Simulation summary

decomposition of adsorbed MoO(OH)Br$_{2}$ to adsorbed MoOBr$_{2}$ and adsorbed OH on the Mo(321) surface
functional: optB88-vdW//rev-vdW-DF2
remark: this method puts whole depositions too far uphill; a pose with a barely broken bond is lower
ΔE$_{rxn}$ (species adsorbed separately): -0.53 eV

dissociation of adsorbed SiH$_{2}$CH$_{3}$ into adsorbed SiHCH$_{3}$ and an adsorbed H atom on Si-terminated IrSi(011) (axes b < a < c)
functional: optB88-vdW//rev-vdW-DF2
remark: not checked against measurements
ΔE$_{rxn}$ (species adsorbed separately): -0.23 eV

the reaction SiH2N(C(CH3)(NCH3))(CH3)* → SiHN(C(CH3)(NCH3))(CH3)* + H* on Ni-terminated δ-Ni2Si(100) (axes b < a < c)
functional: RPBE//rev-vdW-DF2
remark: not checked against measurements
ΔE$_{rxn}$ (species adsorbed separately): -0.20 eV

adsorbate-free Co(0001), reaction Cl* + SiMe3* → SiMe3Cl (ligand's removal by a reducing agent's fragment; following SiMe3Cl → SiMe3* + Cl*; the grafted Si is bonded to three Co of the surface), surface cell area 0.84 nm²
functional: rev-vdW-DF2//r²SCAN+rVV10
remark: not checked against measurements
overall reaction energy, products separated: 1.34 eV
E$_{rxn}$, adsorbed final state, no desorption: 0.81 eV
desorption energy of the gaseous product: 0.53 eV

CCC(C)CCHC(C)O* dissociation into CCC(C)CCHCO* and C* on Ru(10$\bar{1}$1)
functional: optB88-vdW//rev-vdW-DF2
remark: not checked against measurements
ΔE$_{rxn}$ (species adsorbed separately): -0.54 eV

amorphous organosilicate dielectric (SiCOH) averaging 0.33 methyl groups per silicon atom (simulated as Si$_{30}$C$_{10}$O$_{55}$H$_{30}$), reaction Si-CH3 + NH3 → Si-NH2 + CH4 of one molecule with one Si-CH3 bond, for one 1.84 Å Si–C bond selected for low transition-state energy, attacked Si coordinated by 3 O and 1 C, leaving C by 3 H and 1 Si, at 107°, 113° and 114° to the breaking bond
functional: r²SCAN on r²SCAN+rVV10 geometries
remark: the same calculation in r2SCAN+rVV10 missed its lab check on reaction energies; the glass is a bond-switching model
final-state energy relative to the free reactant molecule and pristine glass (by-product in the gas phase, negative if exoergic): -0.79 eV

hydroxylated monoclinic ZrO2(-111), with 2.3 terminal OH, 2.3 bridging OH and 2.3 H2O per nm², reaction O-H* + HfCl4 → O-HfCl3* + HCl (first ligand exchange), 1.33 nm² surface cell
functional: rev-vdW-DF2//r²SCAN+rVV10
remark: not checked against measurements
E(separated products) − E(separated reactants): -1.59 eV
reaction energy ΔE$_{r}$ before product desorption, referenced to the separated reactants: -1.90 eV
desorption energy of the gas-phase product: 0.31 eV

otherwise hydrogen-terminated Si(001) 2x1 surface with non-rebonded SB-type steps, reaction GeCl2(g) → GeCl2* (addition to dangling bonds; the Ge atom bridges the two sites) at two neighbouring atoms of a step's edge (bare Si and bare Si), surface cell area 4.73 nm²
functional: r²SCAN+rVV10
remark: not checked against measurements
product energy referenced to the separated reactants: -1.80 eV